First-principles data

r2SCAN ΔSCF on r2SCAN+rVV10 geometries run on bare monoclinic HfO2(001), surface Hf atom (bonded to 5 O, and to 2 Cl of the adsorbate; 0.8 Å below the adsorbate-free surface's top heavy atom) beside intact adsorbed Si2Cl6, coverage 0.95 per nm² (remark: its lab check passed, but had no case like this; the surface is metastable, as it has a lower form; at best metastable, as a reacted form is lower; less sure for a transition metal in a compound) finished: Hf 4f7/2 chemical shift referenced to the substrate's own Hf 4f7/2 line = 0.15 eV, initial-state contribution to the Hf 4f7/2 core-level shift relative to the substrate peak = 0.14 eV, final-state (screening) contribution to the Hf 4f7/2 binding energy shift from the substrate line = 0.01 eV